DFT results

CoCu (R-3m) | DFT-LDA | DOS within ~0.4 eV of EF 1.057 states/eV per atom | DOS spin polarization near EF -61.20 % | largest single-site spin moment (m_max) 1.428 μ_B
BiTiO3 (R3m) | GGA-PBE | DOS within ~0.4 eV of EF 0.566 states/eV per atom
Mo2Re2S5Se3 (Pm) | DFT-LDA | DOS within ~0.4 eV of EF 0.423 states/eV per atom
Ir2Ag3Cu11 (P3m1) | GGA-PBE | DOS within ~0.4 eV of EF 0.440 states/eV per atom
Hf3Nb5C2N6 (Amm2), biaxial ε∥ = +2%, (001) plane | r²SCAN | DOS within ~0.4 eV of EF 0.325 states/eV per atom | average in-plane normal stress (+ tensile, − compressive) 10.29 GPa
Ni9Ga3C (P4/mmm), biaxial ε∥ = +0.75%, (001) plane | GGA-PBE (remark: doubtful: the average over energy may be far from the value at the Fermi level itself, and can even change the other way) | DOS within ~0.4 eV of EF 0.693 states/eV per atom
Hf4PdGe8 (Pmm2), under 5 GPa | GGA-PBEsol | DOS within ~0.4 eV of EF 0.297 states/eV per atom
Fe2NiB3 (Cmcm), -3% biaxial strain in the (001) plane | GGA-PBE | DOS within ~0.4 eV of EF 0.502 states/eV per atom | DOS spin polarization near EF -10.90 % | largest single-site spin moment (m_max) 0.501 μ_B | strain energy Es 18.20 meV/atom | average in-plane normal stress (+ tensile, − compressive) -12.89 GPa